Calculated properties

crystal & symmetry & system & method & result & measured \\
\hline
trigonal CaCd2P2 & P-3m1 & lithium incorporated on the cadmium sublattice (LiCd), 1 in 12 & PBEsol & lattice parameter a 4.231 Å; c 6.918 Å; mean distance between the dopant and its 7 nearest neighbours 2.759 Å; volume change per atom -1.106 % & - \\
tetragonal AgInSe2 & P4/nmm & - & PBEsol & lattice parameter a 3.922 Å; c 11.38 Å; ρ 7.222 g/cc; mean nearest-neighbour distance 2.731 Å; minimum interatomic distance 2.681 Å & AgInSe2 (chalcopyrite, I-42d): density 5.81 g/cm³ (X-ray) \\